Computed values

1. BeZnSeTe in Pmm2, +2.4% (100) biaxial strain: PET-MAD-S 1.6+D3(BJ) (machine-learned potential) strain energy Es 4.696 meV atom⁻¹, average in-plane normal stress (+ tensile, − compressive) 1.278 GPa
2. YNb in Cm, uniaxially strained by -3% along [100]: MACE-MPA-0 (machine-learned potential) (remark: doubtful: it relaxed to a cell whose proportions differ from the given one's by over 8%) strain energy Es 4.303 meV atom⁻¹, stress along the uniaxial loading direction (positive for tension) -1.940 GPa
3. ordered Ba0.5Sr0.5TiO3 in Cm, -2% (001) biaxial strain: DFT (PBEsol) strain energy Es 6.639 meV atom⁻¹, average in-plane normal stress (+ tensile, − compressive) -5.184 GPa
4. HfMn6Sn6 in P6/mmm, uniaxially strained by +0.75% along [0001]: PET-OMat-S (machine-learned potential) strain energy Es 0.586 meV atom⁻¹, stress along the uniaxial loading direction (positive for tension) 1.415 GPa
5. fluorite-type CoSi2 in Fm-3m, +2.4% biaxial strain in the (001) plane, other dimensions held: CHGNet 0.3.0 (machine-learned potential) strain energy Es 16.49 meV atom⁻¹, average in-plane normal stress (+ tensile, − compressive) 7.915 GPa
6. TiNbGeSi3 in C2, uniaxially strained by -1% along [100]: r2SCAN meta-GGA (remark: doubtful: it includes the strain energy of another functional's geometry) strain energy Es 3.484 meV atom⁻¹
7. CdHgSe2 in P-4m2, +1% biaxial strain in the (001) plane: PET-OMAD-S (machine-learned potential) strain energy Es 0.678 meV atom⁻¹, average in-plane normal stress (+ tensile, − compressive) 0.378 GPa
8. SnSSe in P2/m, uniaxial [001] strain of +3%, laterally clamped: SevenNet-l3i5+D3(BJ) (machine-learned potential) strain energy Es 6.034 meV atom⁻¹, stress along the uniaxial loading direction (positive for tension) 2.515 GPa